DFT results

1. Ta2Pb3NaO9 (P-3m1, No. 164): MACE-MPA-0 (machine-learned potential) minimum optical phonon frequency ω_min at the Γ point (imaginary modes negative) -135.4 cm-1
2. In2AgCoNi2 (Amm2, No. 38): r2SCAN (remark: doubtful) DOS near EF (about ±0.2 eV) 0.759 states/eV per atom, spin polarization around the Fermi energy -46.89 %
3. Nb3MoRu2 (P4/mmm), +2% biaxial strain in the (001) plane, other dimensions held: r2SCAN DOS near EF (about ±0.2 eV) 0.765 states/eV per atom, energy relative to the unstrained structure 20.34 meV atom⁻¹, avg. in-plane stress (+ = tension) 10.20 GPa
4. orthopyroxene magnesium metagermanate, biaxially strained by -2.25% in the (001) plane: HSE06 minimum optical phonon frequency ω_min at the Γ point (imaginary modes negative) 59.75 cm-1
5. SnAgCa4N2 (Amm2, No. 38): rSCAN (remark: doubtful: it includes the strain energy of another functional's geometry) enthalpy of formation -0.80 eV/atom
6. Sr3Ga3Ge2TaO14 (P321, No. 150), biaxially strained by +3% in the (0001) plane: HSE06 (remark: doubtful) harmonic average of the effective mass of holes over crystal directions 2.956 m₀
7. Sn3ZrSSe7 (Cm): rVV10 mean atomic volume 26.8 Å3/atom
8. Fe3TiHfSb2 (Cm, No. 8), atomic ordering with R3m symmetry: HSE06 calculated bandgap 1.80 eV